First-principles data

With CCSD(T)//ωB97X-D3(BJ), we obtain for gaseous VCpF (name: (cyclopentadienyl)fluorovanadium) (remark: not checked against measurements) a vertical ionization potential of 7.47 eV and an adiabatic ionisation potential (AIP) of 7.29 eV.

With PBE0-D3(BJ)//ωB97X-D3(BJ), we obtain for gaseous MnCp(CO)2(OH2) (name: aquadicarbonyl(cyclopentadienyl)manganese) (remark: not checked against measurements) a vertical ionization potential of 6.68 eV and a vertical photodetachment energy of the anion (loosely associated fragments) of 2.01 eV.

With B2GP-PLYP-D3(BJ)//ωB97X-D3(BJ), we obtain for gaseous SeMe(OSiMe3) (name: methyl(trimethylsiloxo)selenium) (remark: not checked against measurements) a vertical ionization potential of 8.18 eV, an adiabatic ionisation potential (AIP) of 7.66 eV and an adiabatic electron affinity EA_ad of 0.73 eV.

Calculations on gaseous Al(OH)(Me-amd)2 (name: bis(N,N'-dimethylacetamidinato)(hydroxo)aluminium) with ωB97M-V//ωB97X-D3(BJ) (remark: not checked against measurements) yield a vertical ionization potential of 7.47 eV and an adiabatic ionisation potential (AIP) of 7.04 eV.

Calculations on gaseous La(NHMe)3 (name: tris(methylamido)lanthanum) with ωB97M-V//ωB97X-D3(BJ) (remark: not checked against measurements) yield a vertical ionization potential of 7.65 eV, an IP_ad (cation rearranges during geometry optimization) of 6.93 eV, an adiabatic electron affinity EA_ad of 0.07 eV and an anion VDE of 0.21 eV.

Calculations on gaseous TeMePh (name: methyl(phenyl)tellurium) with PBE0-D3(BJ)//ωB97X-D3(BJ) (remark: not checked against measurements) yield a vertical ionization potential of 7.36 eV and an adiabatic ionisation potential (AIP) of 7.32 eV.

With B2GP-PLYP-D3(BJ)//ωB97X-D3(BJ), we obtain for gaseous BH(iPr)2 (name: diisopropylborane) a vertical ionization potential of 9.85 eV and an adiabatic ionisation potential (AIP) of 8.97 eV.

With CCSD(T)//ωB97X-D3(BJ), we obtain for gaseous ScCl2(NMe2) (name: dichloro(dimethylamido)scandium) (remark: not checked against measurements) a vertical ionization potential of 8.99 eV, an adiabatic ionisation potential (AIP) of 8.35 eV, an EA_v of 0.81 eV, an adiabatic electron affinity EA_ad of 1.02 eV and an anion VDE of 1.21 eV.

With B2GP-PLYP-D3(BJ)//ωB97X-D3(BJ), we obtain for gaseous Cr(CO)5(N2) (name: pentacarbonyl(dinitrogen)chromium) a vertical ionization potential of 9.05 eV.